Computed values

We ran harmonic transition-state theory on optB88-vdW//rev-vdW-DF2 on the reaction Rh(CH2CHCHCH2)(Cp)* → Rh(Cp)* + CH2CHCHCH2* on Rh(111) (remark: the same calculation in rev-vdW-DF2 missed its lab check on barriers; an adsorbate's ring lies on the surface, and has nearly left its metal; DFT didn't follow the whole path) and found that its log10 of the forward rate coefficient in s⁻¹ at 200 °C is 7.2, its log10 of the forward rate coefficient in s⁻¹ at 300 °C is 8.2 and its log10 of the forward rate coefficient in s⁻¹ at 400 °C is 8.9.
We ran harmonic transition-state theory on RPBE//rev-vdW-DF2 on the dissociation of adsorbed CF3CHO into adsorbed CF3CO and H on N-precovered Ir(111) (3.9 N atoms per nm²) (lateral cell area: 1.03 nm²) (remark: the reactant is unbound in this method, so this means little) and found that its log10 of the forward rate coefficient in s⁻¹ at 200 °C is 11.9, its log10 of the forward rate coefficient in s⁻¹ at 300 °C is 12.0 and its log10 of the forward rate coefficient in s⁻¹ at 400 °C is 12.1.
When the elementary step N2H4* → NH2NH* + H* on the Ru(0001) surface precovered by 1.3 chd nm⁻² (1.59 nm² cell, chd: 1,3-cyclohexadiene) is calculated with harmonic transition-state theory on r2SCAN+rVV10//rev-vdW-DF2 (remark: the same calculation in rev-vdW-DF2 missed its lab check on clean surfaces' barriers; the search may have missed a lower arrangement of the layer), the log10 of the forward rate coefficient in s⁻¹ at 200 °C is 6.9, the log10 of the forward rate coefficient in s⁻¹ at 300 °C is 8.1, the log10 of the forward rate coefficient in s⁻¹ at 400 °C is 8.9 and the log10 k_b (s⁻¹ per site, unit coverages) at 300 °C is -0.6.
We ran harmonic transition-state theory on r2SCAN+rVV10//rev-vdW-DF2 on the surface step MoOF4* + Zn* → MoOF3* + ZnF* on an Mo(110) slab carrying 14.3 preadsorbed Zn atoms per nm² (lateral cell area: 1.12 nm²) (remark: the same calculation in rev-vdW-DF2 missed its lab check on clean surfaces' barriers; the barrier may be too low, as DFT didn't follow the whole path; DFT didn't follow the whole path; may be too fast, as any rise to the separated fragments isn't counted) and found that its log10 k_fwd (s⁻¹ per site, unit coverages) at 200 °C is 10.7, its log10 k_fwd (s⁻¹ per site, unit coverages) at 300 °C is 11.1 and its log10 k_fwd (s⁻¹ per site, unit coverages) at 400 °C is 11.3.